Calculated properties

[a mean-field microkinetic model on r2SCAN+rVV10//rev-vdW-DF2 (worse than guessing on published processes)] ruthenium thermal ALD on Ru(0001), precursor Ru(CO)5, second reactant CH3CH2I, third reactant H2, doses: 10 Pa for 2 s then 100 Pa for 10 s then 100 Pa for 10 s, with 5 s purges (remark: this model missed its lab check; the model has no sink for the precursor's carbon, so any that stays limits growth; unlimited, CVD-like growth from an endless supply of gas, with solid C favoured): net Ru growth per cycle (100 °C) = 0.24 atoms/nm², net Ru growth per cycle (200 °C) = 98 atoms/nm², net Ru growth per cycle (300 °C) = 21000 atoms/nm²